Computed values

Task: estimate the ωB97X-D3(BJ) result for the gas-phase reaction Al(CH3CH(CH3)O)(CH3)2 + SiF(OSiH3)3 → Al(CH3CH(CH3)O)(CH3)F + Si(CH3)(OSiH3)3 (second reactant: a molecular model of a fluoride; surface modeled: silica).
Answer: Al-F distance (new bond in the first product) 1.66 Å, Al-F Mayer bond order (new bond in the first product) 1.05, Hirshfeld charge on the Al in the first product 0.67 e, Si-C distance (new bond in the second product) 1.84 Å, Si-C Mayer bond order (new bond in the second product) 1.22 and Hirshfeld charge on the Si at the reaction site in the second product 0.57 e